Within GGA-PBEsol, perovskite RuYO3 (biaxial ε∥ = +0.8%, (010) plane) is found to have a distance from ruthenium to the furthest atom in its first coordination sphere of 2.066 angstrom and a strain component in the direction normal to (010) of -0.778 %.
Within r²SCAN, Au2Cs4SbP (Amm2, no. 38) is found to have a ΔEf of -0.61 eV atom⁻¹.
Within rev-vdW-DF2, Al2PtMo (P4/mmm, no. 123) (-3% biaxial (001) strain at constant perpendicular cell length) is found to have an average DOS within approximately ±0.2 eV of the Fermi level of 0.667 states/eV per atom, a ⟨vF⟩ of 3.551 10⁵ m/s, an E(ε) − E(0) of 36.14 meV atom⁻¹ and a mean biaxial stress (tension positive) of -13.97 GPa.
Within PET-OMAD-S (machine-learned potential), BaCa2Te3 (P-3m1, no. 164) is found to have a volume per atom of 34.5 Å^3/atom.
Within r²SCAN+D3(BJ), Ga3InTe4I4 (P1, no. 1) is found to have an electron effective mass of 0.38 m_e.
Within r²SCAN, SnTi2C (R3m, no. 160) is found to have a volume per atom of 14.9 Å^3/atom.
Within TASK, cubic perovskite AlLaO3 is found to have a calculated minimum direct band gap of 4.971 eV. Measurements on AlLaO3 (perovskite, R-3c) find a band gap of 5.6 eV.
SnSi3 (P-6m2, no. 187) (ε_[0001] = +1%, uniaxial) was studied in GGA-PBEsol, where its frequency of the lowest Γ-point optical mode (negative values denote imaginary frequencies) equals 47.88 cm-1, its orientation-averaged phonon thermal conductivity at 300 K equals 32.26 W/(m·K), its κL perpendicular to c at 300 K equals 38.56 W/(m·K), its κL,c(300 K) equals 19.66 W/(m·K) and its isotopically pure lattice thermal conductivity κ_pure at 300 K, averaged over x, y and z equals 35.01 W/(m·K).